Simulation summary

Crystal & Symmetry & Case & Theory & Remark & Calculated widest band gap in the vicinity of the Fermi level [eV] & Calculated energy separation between the highest filled and lowest empty states [eV] \\
\hline
calcium hydride iodide & - & Sr substituting for Ca (SrCa) in a sheet, 12.5% Sr & HSE06 hybrid DFT & - & 4.835 & 4.835 \\
Ga3Al4As7 & R3 & neutral As-on-Al antisite (site 2 of 2), 28-atom cell & HSE06 hybrid DFT & - & 0.857 & 0.857 \\
Cl6In2RbSc & R3 & neutral vacancy on the Rb sublattice (VRb), 40-atom cell & MN15 & doubtful & 2.790 & 2.790 \\
Pb3SSe2 & P21/m & neutral Se vacancy (site 2 of 2), 24-atom cell & PBE0 & - & 0.957 & 0.957 \\